DFT results

When the reaction Si2H6* → 2 SiH3* on Mo(321) precovered with 5.4 Si per nm² (1.11 nm² cell) is calculated with optB88-vdW//rev-vdW-DF2 (remark: not checked against measurements; an adsorbate has partly split; it may split as it lands; an adsorbed state may be short-lived), the energy change of the surface reaction, each species adsorbed on its own is -0.86 eV. We ran RPBE on r2SCAN geometries on Pd impurity in Ru2Al3 [I4/mmm, No. 139] (chemical potentials bounded by the elemental phases or spontaneous vacancy formation, competing compounds not considered) (remark: the same calculation in r2SCAN missed its lab check; this route is in doubt) and found that its equilibrium E_a for Ru-vacancy-assisted diffusion from the ground-state site, Ru-rich is 5.24 eV, its equilibrium activation energy Q for diffusion via Al vacancies in the Ru-rich limit, measured from its lowest-energy site is 3.26 eV, its equilibrium activation energy Q for diffusion via Ru vacancies in the Al-rich limit, measured from its lowest-energy site is 3.56 eV and its equilibrium E_a for Al-vacancy-assisted diffusion from the ground-state site, Al-rich is 7.19 eV. When a free-standing (100) film of 8 cation layers cut from tetragonal (P42/nmc) Hf0.5Zr0.5O2 (indexed on a 3.6 × 3.6 × 5.2 Å cell, Hf and Zr in alternate planes, with 1 NH3 taken up on each face per 37 Å² cell) is calculated with r2SCAN+rVV10 (remark: not checked against measurements; it may have no barrier to the lower form; only metastable), the surface relaxation of the metal-layer spacing d_1,2 compared with the bulk crystal (first layer outermost, mean of both surfaces) is -20.4 %, the surface relaxation of the metal-layer spacing d_2,3 compared with the bulk crystal (first layer outermost, mean of both surfaces) is 15.6 %, the surface relaxation of the metal-layer spacing d_3,4 compared with the bulk crystal (first layer outermost, mean of both surfaces) is -9.5 % and the surface relaxation of the metal-layer spacing d_4,5 compared with the bulk crystal (first layer outermost, mean of both surfaces) is 9.3 %. When the (Ge(Si)–Li(i)) defect complex in alpha-quartz silicon dioxide (charge -1, atom: Ge with 3 O at 1.86 to 1.94 Å, part of the defect) is calculated with r2SCAN, the ground-state q_Bader(Ge) is 1.36 e. When a Ga atom (bonded to 4 O; 3.24 Å from the defect) at interstitial H (charge -1; as a hydroxyl; nearest metals Ga at 2.5 Å, Ga at 2.5 Å, Ga at 2.7 Å, Ga at 2.9 Å and Zn at 2.9 Å) in amorphous InGaZnO_x (In/Ga/Zn molar ratio 1/4/1) is calculated with r2SCAN (remark: not checked against measurements; a learned potential made the glass; metals trap two of the electrons, and in HSE06 such forms are almost never as stable as charge +1; includes a lasting rearrangement of the glass; without the cell's charged background, about 0.2 eV higher per unit of positive charge; with the core hole its sign may differ), the initial-state Ga 1s core-level binding energy shift relative to the Ga average in the defect-free film is -0.20 eV and the initial-state contribution to the Ga 1s binding energy shift, referenced to the same atom with no defect present is -0.45 eV. We ran r2SCAN with a full core hole on an O atom (neighbours Ga at 1.83 Å (which has 4 O), Ga at 1.87 Å (4 O), Ga at 2.04 Å (5 O)) in amorphous Ga-Zn-O with Ga:Zn = 2:1 (pristine, quenched model 1, 1 eV broadening, energies calibrated against the measured ZnO peak) (remark: not checked against measurements; a learned potential made the glass) and found that its O K-edge XAS peak cross-section (1st of 2 peaks) is 0.91 Mb and its O K-edge absorption cross section at the 2nd of 2 peaks is 1.05 Mb. We ran r2SCAN on HSE06 geometries on a W(i) center in GaAs (gallium(III) arsenide) (charge +1, spin 1/2, about C3v symmetry, nucleus: As with 4 Ga at 2.37 to 2.46 Å, 5.11 Å from the atom with the most spin) (remark: the isotropic part lacks core polarization; in a test radical the isotropic part was over 25% off the all-electron value) and found that its A_iso(⁷⁵As) is 66.3 MHz and its ⁷⁵As anisotropic HFCC (A∥ − A_iso)/2 is 13.5 MHz. When ZnO in the NaCl (B1) structure containing 16.7% lithium and 16.7% scandium on the metal sites (0 GPa, Zn32Li8Sc8O48 quasirandom supercell, single configuration) is calculated with LDA (remark: the same calculation in r2SCAN+rVV10 missed its lab check), the energy above the wurtzite phase is -20.0 meV per formula unit.